DFT results

rutile VO2 [P42/mnm], started as P21/c / GGA-PBE / D(E) averaged from about 0.4 eV below to about 0.4 eV above E<sub>F</sub>: 0.544 states/eV per atom / spin polarisation near the Fermi level: 85.24 % / largest atomic spin magnetic moment: 0.839 Bohr magnetons / energy per atom referenced to the I4/mmm structure: 13.28 meV atom⁻¹
antifluorite dilithium telluride / GGA-PBE / static relative permittivity: 9
Co<sub>6</sub>AgNi intermetallic [P-6m2] / GGA-PBEsol / D(E) averaged from about 0.2 eV below to about 0.2 eV above E<sub>F</sub>: 0.821 states/eV per atom / spin polarisation near the Fermi level: -64.46 % / largest atomic spin magnetic moment: 1.709 Bohr magnetons
cubic scandium(III) nitride, -3% equibiaxial strain in (001) / GGA-PBEsol / strain energy per atom: 34.42 meV atom⁻¹ / average in-plane stress (σ<sub>xx</sub> + σ<sub>yy</sub>)/2 (tensile > 0): -17.43 GPa
IrCoCu4Al6 [P2/m], under an applied pressure of 8 GPa / GGA-PBEsol / calculated E<sub>g</sub>: 0.0 eV
titanium tantalum niobium carbide (Ti<sub>3</sub>Ta<sub>2</sub>Nb<sub>3</sub>C<sub>4</sub>) [P3m1], +3.6% equibiaxial strain in (0001) / r2SCAN meta-GGA / D(E) averaged from about 0.4 eV below to about 0.4 eV above E<sub>F</sub>: 0.690 states/eV per atom / strain energy per atom: 48.70 meV atom⁻¹ / average in-plane stress (σ<sub>xx</sub> + σ<sub>yy</sub>)/2 (tensile > 0): 14.92 GPa
VMoSe<sub>3</sub>Te [P3m1] / r2SCAN meta-GGA / magnetic moment per atom: 0.2 μ_B/atom
CdCl2 [R-3m], +0.75% biaxial strain in the (0001) plane / r²SCAN+D3(BJ) / minimum optical phonon frequency ω<sub>min</sub> at the Γ point (imaginary modes negative): 137.2 cm-1
CdGeSe<sub>3</sub>, sheet / GGA-PBEsol / a: 3.711 angstrom / mean NN distance: 2.618 angstrom / thickness t measured between outermost atomic centres: 6.533 angstrom
ZrSi5N8 [R-3m] / GFN1-xTB (tight binding) (remark: without LO-TO splitting) / highest-frequency Γ mode without LO–TO splitting: 757 cm-1
WMoSi4 [P2], -1.5% biaxial strain in the (001) plane / GGA-PBEsol / strain energy per atom: 9.063 meV atom⁻¹ / average in-plane stress (σ<sub>xx</sub> + σ<sub>yy</sub>)/2 (tensile > 0): -7.269 GPa
silver manganese nickel oxide (Ag<sub>2</sub>MnNiO<sub>4</sub>) [C2/c] / PBE+U / V/N: 12 Å^3/atom
PbSb [Fm-3m] / GGA-PBE (remark: without LO-TO splitting) / highest-frequency Γ mode without LO–TO splitting: 71 cm-1
lanthanum iron scandium oxide (La<sub>2</sub>FeScO<sub>6</sub>) [P4/mmm] / GGA-PBEsol / theoretical density: 6.594 g/cm^3 / mean NN distance: 2.076 angstrom / a: 3.929 angstrom / c-axis length: 7.743 angstrom / ⟨d⟩ from the Sc site to its 6 NNs: 1.987 angstrom
Ni<sub>3</sub>In<sub>2</sub>Bi<sub>2</sub> intermetallic [C2/m], +2.4% equibiaxial strain in (010) / GGA-PBEsol / longest Ni–X distance (X = first-shell neighbor): 2.960 angstrom / relative change in the (010) interplanar spacing: -2.410 %
Sn<sub>2</sub>SSe [R-3m], -1.5% equibiaxial strain in (11-20) / PET-OMat-S (machine-learned potential) / minimum optical phonon frequency ω<sub>min</sub> at the Γ point (imaginary modes negative): -45.33 cm-1
Au<sub>4</sub>NF [P-43m], P = 10 GPa / PW91 (remark: without LO-TO splitting) / highest-frequency Γ mode without LO–TO splitting: 703 cm-1
Rb4CoAuC4 [P-3m1] / GGA-PBEsol / D(E) averaged from about 0.2 eV below to about 0.2 eV above E<sub>F</sub>: 0.465 states/eV per atom / spin polarisation near the Fermi level: -67.14 % / largest atomic spin magnetic moment: 0.498 Bohr magnetons
scandium aluminum nitride (Sc<sub>5</sub>Al<sub>2</sub>N<sub>7</sub>) [R-3m], uniaxial strain ∥ [0001]: -2% / GGA-PBE / strain energy per atom: 5.838 meV atom⁻¹ / axial stress under uniaxial loading (tensile positive): -8.546 GPa
lutetium gallium oxide (LuGaO<sub>3</sub>) [P6<sub>3</sub>/mmc], +2.25% [0001]/[11-20] shear strain / GGA-PBEsol / calculated E<sub>g</sub>: 2.1 eV
CuCr2S2Te2 [Cm] / GGA-PBEsol / shortest Cu nearest-neighbour distance: 2.173 angstrom / longest Cu–X distance (X = first-shell neighbor): 2.549 angstrom
MoReS<sub>3</sub>Se, sheet, biaxially strained in plane by +0.5% / GGA-PBE (remark: doubtful) / vacuum work function: 4.2 eV
SnGeSi<sub>4</sub>N<sub>8</sub> [Pm] / GGA-PBEsol / a: 7.755 angstrom / length of lattice vector b: 3.018 angstrom / c-axis length: 7.905 angstrom / theoretical density: 4.243 g/cm^3 / mean NN distance: 1.762 angstrom / lattice angle β of the conventional cell: 118.4 °
strontium ruthenium niobium oxide (Sr<sub>2</sub>RuNbO<sub>6</sub>) [P4/mmm], ε<sub>biax</sub> = +3% in the (001) plane, all other strains zero / GGA-PBE (remark: doubtful) / spin polarisation near the Fermi level: -56.47 %
wurtzite GaN [P63mc], +4.5% biaxial strain in the (0001) plane / HSE06@PBE / calculated E<sub>g</sub>: 2.2 eV [experimental value: unstrained GaN (2H, P63mc): band gap = 3.4 eV]
LaGa<sub>2</sub> intermetallic [P6/mmm] / GGA-PBE / D(E) averaged from about 0.2 eV below to about 0.2 eV above E<sub>F</sub>: 0.541 states/eV per atom / average electron speed at the Fermi level: 4.603 10⁵ m/s
trigonal Se [P3221], -1% uniaxial strain along [0001] / PBE+D3(BJ) / average transverse strain: 0.607 %
zinc hafnium phosphide (ZnHfP<sub>2</sub>) [R3m], P = 1 GPa / GGA-PBE / a: 4.040 angstrom / c-axis length: 19.23 angstrom / theoretical density: 5.605 g/cm^3 / mean NN distance: 2.429 angstrom
Cu2AgF4 [Cmmm] / GGA-PBE / V/N: 15 Å^3/atom
Si<sub>2</sub>VMo<sub>2</sub>N<sub>5</sub> [R3m], uniaxial strain ∥ [0001]: +1.5% / GGA-PBE / D(E) averaged from about 0.2 eV below to about 0.2 eV above E<sub>F</sub>: 0.412 states/eV per atom
strontium niobium indium oxide (Sr<sub>2</sub>NbInO<sub>6</sub>) [Fm-3m] / HSE06@PBE / calculated E<sub>g</sub>: 5.6 eV
MgCdZn2Te4 [Pm], -2.25% biaxial strain in the (001) plane / GGA-PBE / hole conductivity effective mass (directional harmonic mean): 0.234 m0 / strain energy per atom: 7.385 meV atom⁻¹ / average in-plane stress (σ<sub>xx</sub> + σ<sub>yy</sub>)/2 (tensile > 0): -1.582 GPa